MgScSi (P-62m) by r2SCAN => shear modulus 57 GPa, Young's modulus 138 GPa
Au3Mg (Pm-3m) by r2SCAN => shear modulus 22.8 GPa, Young's modulus 64.6 GPa